Simulation summary

Na2Ca3Si6O16 (space group P-1), N on O's site, site 2i at 0.28 0.02 0.54; DD-RSH-CAM; trap level E_t − E_v (+/0) 0.66 eV; donor ionization energy (+/0) 8.13 eV; acceptor ionization energy (0/-) 4.46 eV; trap depth E_c − E_t (0/-) 4.33 eV
rhombohedral RbPt2S3 (rubidium platinum sulfide) (space group R-3m), As-for-S substitution (AsS); r²SCAN with HSE06 band edges; ZPL (h⁺ capture at q = -1) 1.12 eV; lattice relaxation energy for hole capture by the -1 charge state 0.24 eV; mean energy of the phonons coupled to hole capture by a centre of charge -1 18 meV; HR factor S, lower limit (h⁺ capture, charge state -1) 13.3; classical nonradiative hole-trapping barrier (defect charge -1 before capture) 0.80 eV; peak photon energy emitted if hole capture by the -1 charge state is radiative 0.88 eV
C15b MgCu4Sn(111) surface, Sn-terminated, with Cu beneath and, on the other side, terminated by 3 Cu, with Mg beneath; r²SCAN; mean surface excess energy per unit area 1.41 J m⁻²; mean tensile surface stress averaged over in-plane directions 1.5 N/m
defect chalcopyrite CdGa2Se4 (space group I-4), (100) surface, ending in Se over Se and CdGa2; r²SCAN+rVV10; surface energy σ 0.64 J m⁻²
orthorhombic MgZnRhO4 (magnesium zinc rhodium oxide) (space group Imma), (110)-oriented surface, terminated by a half layer of Zn, with MgRhO4 beneath; r²SCAN; surface energy σ 1.44 J m⁻²
Ra2B5O9I (space group Pnn2), interstitial O; HSE06; trap level E_t − E_v (0/2-) 2.56 eV; trap depth E_c − E_t (0/2-) 2.78 eV
wurtzite AlN (space group P63mc), B on Al's site next to a vacancy of Al; PBE0 (remark: B_Al–v_Al can rearrange into a lower defect); trap level E_t − E_v (+/0) 1.49 eV; acceptor ionization energy (0/-) 2.37 eV; trap level E_t − E_v (-/2-) 2.86 eV; trap level E_t − E_v (2-/3-) 3.36 eV
rhombohedral Ni2AuSn4 intermetallic (space group R-3m), (0001)-oriented surface, Sn-terminated, with Ni beneath; r²SCAN; surface energy σ 0.94 J m⁻²
tetragonal CuAgGa4 intermetallic (space group P4/mmm), (100)-oriented surface, terminated by a half layer of AgGa2, with CuGa2 beneath; r²SCAN; direction-averaged surface stress (tensile positive) 0.1 N/m
ZnRh2O4 (space group Fd-3m), interstitial Rh; r²SCAN with HSE06 band edges (remark: further charges may be stable); trap level E_t − E_v (3+/2+) 0.54 eV; trap depth E_c − E_t (3+/2+) 2.37 eV; trap level E_t − E_v (2+/+) 1.29 eV; trap depth E_c − E_t (2+/+) 1.61 eV; trap level E_t − E_v (+/0) 1.45 eV; donor ionization energy (+/0) 1.45 eV
Au2O(SeO3)2 (space group Pba2), O vacancy, site 2a at 0 0 0.69, in equilibrium with the phases into which the crystal would decompose; r²SCAN+rVV10 with HSE06 band edges; formation energy with the Fermi level at midgap 0.78 eV
tetragonal HfTi2Ni4Sb4 (hafnium titanium nickel antimonide) (space group I-42m), (001)-oriented surface, terminated by a half layer of Ni, with Sb beneath and, on the other side, terminated by a half layer of Ni, with HfSb2 beneath; r²SCAN; mean surface excess energy per unit area 1.72 J m⁻²; mean tensile surface stress averaged over in-plane directions 0.9 N/m
trigonal Hg2ZnS3 (mercury zinc sulfide) (space group P3m1), neutral Zn-site vacancy (VZn), Zn-rich; r²SCAN; defect formation energy 3.34 eV
orthorhombic CaYCuS3 (calcium yttrium copper sulfide) (space group Cmcm), (010)-oriented surface, Ca-terminated, with 2 S beneath, from the bulk band edges; r²SCAN; IP 3.51 eV
monoclinic AgZnPO4 (space group P21/c), Sr-for-Ag substitution (SrAg), Δμ at the growth limit of lowest defect ΔH_f; r²SCAN with HSE06 band edges; formation energy in the +1 charge state with the Fermi level at the valence band maximum -0.36 eV; formation energy in the -1 charge state with the Fermi level at the valence band maximum 5.69 eV
tetragonal SrS3 (strontium sulfide) (space group P-421m), P-for-S substitution (PS), 2c position, (x, y, z) = (0, 0.5, 0.19), growth chemical potentials minimizing the defect's E_form; r²SCAN with HSE06 band edges (remark: further charges may be stable); formation energy with the Fermi level at midgap 1.84 eV
rhombohedral TiNb3O6 (titanium niobium oxide) (space group R-3), S-for-O substitution (SO), at (0.03, 0.21, 0.67), Wyckoff 18f, defect E_form minimized over allowed chemical potentials; r²SCAN with HSE06 band edges; formation energy in the 0 charge state with the Fermi level at the valence band maximum 1.68 eV
tetragonal UFeGa5 intermetallic (space group P4/mmm), (100)-oriented surface, UFeGa2-terminated, with 3 Ga beneath; r²SCAN; WF 3.94 eV
monoclinic GaAl2P3 (gallium aluminum phosphide) (space group Cc), P on the Ga site (PGa); r²SCAN with HSE06 band edges; trap level E_t − E_v (2+/+) 1.18 eV; trap depth E_c − E_t (2+/+) 1.11 eV; trap level E_t − E_v (+/0) 1.44 eV; donor ionization energy (+/0) 0.85 eV; acceptor ionization energy (0/-) 2.22 eV; trap depth E_c − E_t (0/-) 0.07 eV
cubic Ti2Co6B (titanium cobalt boride) (space group Fm-3m); r²SCAN; V/N 10.8 Å³ per atom
monoclinic Cs2CrH4F10(10-1) surface (space group P21/c), H-terminated, with F, F and F beneath; r²SCAN+U; E_SS − E_V (filled surface states) 0.40 eV; direction-averaged surface stress (tensile positive) 0.0 N/m
monoclinic HfO2 (space group P21/c), N on O's site next to Y on Hf's site; PBE0 (remark: the host may rearrange around N_O–Y_Hf(+5); N_O–Y_Hf(+5) may not be converged; N_O(+5) may not be converged); association energy (positive if bound) for N_O^••••• + Y_Hf^× → (N_O–Y_Hf)^••••• 1.34 eV
PbTeO3 (space group P41), Pb vacancy; r²SCAN with HSE06 band edges (remark: further charges may be stable); no. of unpaired electrons for defect charge +3 1; no. of unpaired electrons for defect charge +2 2; no. of unpaired electrons for defect charge -2 0.00
rhombohedral Sr4RuO6 (strontium ruthenium oxide) (space group R-3c), neutral Sr-site vacancy (VSr), lattice site 6a (0 0 0.25), μ_Sr at the Sr-rich limit; r²SCAN; unrelaxed E_form 5.17 eV; change in total magnetic moment 0.0 Bohr magnetons